Computed values

formula; symmetry; case; theory; result; measured
Ag4GeSb3Te8; R-3m, rhombohedral; neutral Ge on the Te site (next to 3 Ag and 3 Sb), 32-atom host supercell, chemical potentials taken from the elemental phases; r²SCAN; ΔE_f 1.1 eV; -
Be4Sn4P6BiSb; P1, triclinic; -; HSE06; formation energy per atom -0.2 eV/atom; -
orthorhombic AgInS2; -; (100) slab, 3.5 Å thick film; r2SCAN+D4; E_surf 0.5 J/m2; -
Mg2ZrRh; F-43m, cubic; neutral vacancy on the Mg sublattice (next to 4 Mg and 4 Zr), 32-atom host supercell; HSEsol; near-Fermi-level density of states (DOS, window half-width ≈ 0.4 eV) 0.554 states/eV per atom; -
BaCaBiBr; R-3m, rhombohedral; -; PBEsol; "elastic stiffness constant C13 20.88 GPa; elastic stiffness constant C33 37.89 GPa; elastic stiffness constant C44 18.04 GPa; Poisson's ratio (Voigt–Reuss–Hill average) 0.306; polycrystalline longitudinal sound velocity 3.011 km/s; aggregate shear-wave velocity V_S 1.591 km/s"; -
SrBe2N2; I4/mcm, tetragonal; (101) slab, 8.9 Å thick film; HSE06; E_surf 1.3 J/m2; -
Cd4ZnSSe4; R3m, rhombohedral; (11-20) slab, 6.3 Å thick film; LDA; E_vac − E_VBM 5.8 eV; -
SnS; P4/nmm, tetragonal; (001) slab, 17.2 Å thick film; HSE06; E_vac − E_VBM 4.5 eV; SnS (Pnma): ionisation energy 4.71 eV (single crystal, 300 K, XPS)